Simulation summary

formula; space group; theory; result
Cs2LuF5; I-4m2; r²SCAN; "theoretical density 4.82 g/cm^3; energy relative to the most stable decomposition products 78 meV atom⁻¹; atomisation energy per atom 4.89 eV atom⁻¹"
LiCaAl2; #166; PBEsol with the coupling to phonons; electronic specific heat coefficient γ 6.15 mJ/(mol K²)
CaZnSb; #194; r²SCAN; net spin moment 0.00 Bohr magnetons per atom
RaPb2F6; I4/mmm; r²SCAN+rVV10; low-frequency dielectric constant 30.5